Computed values

| Crystal | Functional | Result |
|---|---|---|
| Ru (11-22) grain boundary with interstitial C at site 2 and substitutional S at the loose site | PET-MAD (a learned potential) | segregation energy normalized by the number of defects -0.385 eV; specific grain-boundary energy 0.0144 J/m²; GB expansion e_GB 0.944 Å |
| O-doped Cu Σ13(510) GB (interstitial site 1) | PET-MAD (a learned potential) | segregation energy normalized by the number of defects -1.06 eV; GB expansion e_GB 0.483 Å |
| molybdenum Σ5(310) boundary with an interstitial carbon impurity at site #2 | PET-MAD (a learned potential) | segregation energy normalized by the number of defects -2.15 eV; GB expansion e_GB 0.369 Å |
| Σ13(320) grain boundary in copper with sulfur replacing the host atom at the compressed site | PET-MAD (a learned potential) | segregation energy normalized by the number of defects -0.27 eV; specific grain-boundary energy 0.643 J/m²; GB expansion e_GB 0.831 Å |
| a Σ13(510) grain boundary in Cu, second form, with C for its tight atom | r²SCAN (our DFT code, on a learned potential's structure, coarse mesh) | segregation energy normalized by the number of defects -1.05 eV; specific grain-boundary energy 0.581 J/m² |
| Mo Σ3(111) grain boundary with a vacancy at the tight site | PET-MAD (a learned potential) | segregation energy normalized by the number of defects -2.67 eV; GB expansion e_GB 0.201 Å |
| Σ3(112) Cu grain boundary co-doped with S at interstitial position 1 and with O at both interstitial position 2 and the small-volume Cu site | PET-MAD (a learned potential) | segregation energy normalized by the number of defects -0.556 eV; specific grain-boundary energy -1.05 J/m²; GB expansion e_GB 2.08 Å |
| Rh Σ11(113) grain boundary with B substituted at the tight site | PET-MAD (a learned potential, grain ang: 18, relaxed ang: 12) | segregation energy normalized by the number of defects -0.398 eV; specific grain-boundary energy -0.106 J/m²; GB expansion e_GB 0.671 Å |
| C-decorated Ru (11-22) grain boundary (interstitial site 1 + loose substitutional site) | PET-MAD (a learned potential) | segregation energy normalized by the number of defects 0.227 eV; GB expansion e_GB 0.709 Å |
| a Σ13(320) grain boundary in Mo, second form, with C in hole 1 and C in hole 2 and H in hole 3 | DFT (r2SCAN) | segregation energy normalized by the number of defects -1.74 eV; specific grain-boundary energy -0.15 J/m²; GB expansion e_GB 0.454 Å |
| Rh Σ11(113) grain boundary with H at interstitial site 1 | LDA (Quantum ESPRESSO, on a learned potential's structure) | segregation energy normalized by the number of defects -0.205 eV |
| O-decorated Ru (10-12) grain boundary (interstitial site 1 + loose substitutional site) | PET-MAD (a learned potential) | segregation energy normalized by the number of defects -1.16 eV; specific grain-boundary energy -1.43 J/m²; GB expansion e_GB 1.13 Å |